Computed values

At the DFT (r2SCAN) level, Y6Pt2Se3S (space group C2/m, monoclinic) (remark: metallic, and in good metals electrons carry most of the heat) shows a bulk-to-shear modulus ratio of 2.04, a longitudinal elastic wave velocity (vl) of 4.26 km s⁻¹, a shear wave velocity of 2.32 km s⁻¹, a mean acoustic wave velocity of 2.59 km s⁻¹, a T_Debye of 266 K and an amorphous limit of the lattice thermal conductivity of 0.59 W/m-K. At the DFT (r2SCAN) level, NiCo2PdTe6 (space group R3, rhombohedral) shows a Ni-3d N(EF) per eV per Ni atom of 0.60, a Co-3d N(EF) per eV per Co atom of 0.52, a Pd-4d N(EF) per eV per Pd atom of 0.30, a Te-5s N(EF) per eV per Te atom of 0.033 and a Te-5p N(EF) per eV per Te atom of 0.42. At the DFT (r2SCAN) level, Ni9GaAl2 (space group P4/mmm, tetragonal) shows a hyperbolic window width of 0.00 eV and an average interband dielectric loss factor ε″ over the 800–2500 nm band of 49. According to DFT (r2SCAN), ErReB4 (space group Pbam, orthorhombic) has a reflectivity at 450 nm of 42 %, a reflectivity at 550 nm of 44 %, a reflectivity at 633 nm of 45 % and a reflectivity at 650 nm of 45 %. At the hybrid DFT (HSE06) level, CeOS (space group P4/nmm, tetragonal) shows a calculated direct band gap of 0.95 eV and a calculated band gap in the presence of spin-orbit coupling of 0.85 eV. At the DFT (r2SCAN) level, Ag2AuF (space group P4/mmm, tetragonal) shows an Ag–F nearest-neighbor distance of 2.59 angstrom and a shortest Au–Au distance of 2.89 angstrom. At the r2SCAN+rVV10 shifted to the HSE06 gap level, Cd(XeF2)(BF4)2 (space group P21/c) shows a long-wavelength refractive index of 1.51, a high-frequency dielectric constant of 2.27, a n(589 nm) of 1.52, a long-wavelength Δn of 0.135, an optical anisotropy Δn (589 nm) of 0.148 and a νd of 51. At the DFT (r2SCAN) level, NbNiCuZn (space group F-43m, cubic) (remark: metallic, and in good metals electrons carry most of the heat) shows a bulk-to-shear modulus ratio of 3.19, a longitudinal elastic wave velocity (vl) of 5.42 km s⁻¹, a shear wave velocity of 2.55 km s⁻¹, a mean acoustic wave velocity of 2.87 km s⁻¹, a T_Debye of 362 K and an amorphous limit of the lattice thermal conductivity of 1.0 W/m-K. At the r2SCAN+rVV10 level, Li2ZrI6 (space group R-3, rhombohedral) shows an electron effective mass mn* (density of states) of 5.3 m_0, a Nc at room temperature of 3e+20 per cm³, an energy separation between the two lowest conduction bands of 0.08 eV, a hole mass of 1.1 m_0, a valence band DOS mass of 1.7 m_0 and a Nv at room temperature of 5.4e+19 per cm³. According to hybrid DFT (HSE06), YPTeSe3 (space group P-1) has a calculated direct band gap of 1.40 eV, a calculated band gap in the presence of spin-orbit coupling of 1.19 eV and a calculated SOC-corrected minimum direct gap of 1.36 eV. At the DFT (r2SCAN) level, Ru3RhAl4 (space group P4/mmm, tetragonal) shows a hyperbolic window width of 0.00 eV and an average interband dielectric loss factor ε″ over the 800–2500 nm band of 15. According to DFT (r2SCAN), FePt2 (space group C2/m, monoclinic) has a Fe–Pt nearest-neighbor distance of 2.61 angstrom. At the DFT (r2SCAN) level, ScRuRhIn (space group Pmmm, orthorhombic) shows an ε1 at 633 nm of 3.8 and an optical dielectric constant (imaginary part, 633 nm) of 20. According to r2SCAN+rVV10, La2Os2Cl (space group P6_3/mmc, hexagonal) has a magnitude of CQ(Cl) of 0.816 MHz and a highest nuclear quadrupole resonance frequency of chlorine of 0.408 MHz. At the r2SCAN+rVV10 level, CaPuI6 (space group R-3, rhombohedral) shows a cell volume per atom of 41.6 Å3/atom. According to DFT (r2SCAN), NiRh4Al5 (space group P4/mmm, tetragonal) has an ε2^inter(3 eV) of 11 and an ε2^inter(5 eV) of 5.5.